initially bare Si(100), with buckled dimers (p(2×2)), then modified (added Cl: 8.5 per nm²), recoil ejection of Cl from the surface, kick along the outward normal to the Cl atom, which has 1 Cl-Si bond to the surface and is outermost, 1.18 nm² cell at 0 K, one trajectory after a recoil of 4.509 eV, the departing fragment being the kicked atoms with any ligands that hung on them, less any that have broken away
functional: r2SCAN molecular dynamics
remark: may be off, as the trajectory didn't conserve energy well
sphere-integrated spin magnetization of the escaping fragment at 306.46 fs: 0.12 μ_B